First-principles data

With r²SCAN, we obtain for Ga3Sc5 (space group No. 193) a unit-cell parameter a of 8.075 Å. Measurements on it find a = 8.067, c = 6.036 Å (Si3Mn5 type).